formula  system  theory  remark  isotropic ¹³⁹La hyperfine coupling a [MHz]  axial ¹³⁹La hyperfine coupling b (A∥ = a + 2b) [MHz]
hexagonal lanthanum oxide  point defect Zn$_{La}$, charge +1, spin 1, about Cs symmetry, nucleus: La with 7 O at 2.30 to 2.70 Å, 2.7 Å from the atom with the most spin, mean of 2 alike  PBEsol on HSE06 geometries  a lower, rearranged state exists; the isotropic part lacks core polarization  -12.3  10.8